According to r2SCAN meta-GGA, an O atom (bonded to 1 In, 1 Ga and 2 Zn; 2.49 Å from the defect) at interstitial H (charge +1; as a hydroxyl; nearest metals Ga at 2.4 Å, Zn at 2.4 Å, Zn at 2.6 Å, Zn at 2.9 Å and Zn at 3.2 Å) in a-InGaZnO4 model prepared by cooling at 270 K/ps (remark: not checked against measurements; a learned potential made the glass; without the cell's charged background, about 0.2 eV higher per unit of positive charge; with the core hole its sign may differ) has an O 1s binding energy shift without final-state effects, relative to the O average in the defect-free film of 0.08 eV and an initial-state oxygen 1s core-electron binding energy minus that of the same atom without the defect of 0.03 eV.